First-principles data

cubic SiB₃O₆ (Pa3̄) by r²SCAN (remark: with most of the surface rearranged) => fraction of the Wulff shape covered by the predominant {hkl} family 99 %, flatness of the Wulff polyhedron 1, degree of elongation of the equilibrium particle shape 1, Wadell sphericity of the Wulff polyhedron 0.95
monoclinic ScHf₅N₃ (C2/m) by r²SCAN (remark: 50% if the elements aren't told apart) => fraction of the Wulff shape covered by the predominant {hkl} family 23 %
cubic nickel orthogermanate (Fd3̄m), face: (1 1 1) by r²SCAN+U => fraction of the Wulff shape covered by the predominant {hkl} family 42 %, flatness of the Wulff polyhedron 1, degree of elongation of the equilibrium particle shape 1
hexagonal NaMg₂HfZr₂ (P6̄m2), face: (0 0 1) by r²SCAN+rVV10 => fraction of the Wulff shape covered by the predominant {hkl} family 47 %, degree of elongation of the equilibrium particle shape 1, Wadell sphericity of the Wulff polyhedron 0.85, {0001} Wulff area fraction 47 %